Calculated properties

PBEsol on r²SCAN+rVV10 geometries gives a substrate-free HfO2 film with a thickness of 4 cation layers, cut parallel to the (100) plane of the polar Pca21 crystal (bulk P along [001], 2 surface oxygen per face per 25 Å² cell replaced, each by 2 fluorine atoms) (remark: not checked against measurements) a γ_surf (mean of both faces, relative to the crystal and free HF and H2O at 0 K) of -1.01 J m⁻², a relative energy (references: monoclinic P21/c bulk, free HF and free H2O, 0 K) of -339.7 meV per cation, a polymorph energy of the bulk from which the slab was cut, measured from the monoclinic (P21/c) bulk of 60.0 meV per cation, an E_sub per substitution of 2 F for one O on the pristine slab, using HF and producing H2O (negative when energetically favoured) of -2.058 eV and a size of the vacuum-level shift from one face to the other of 0.00 eV.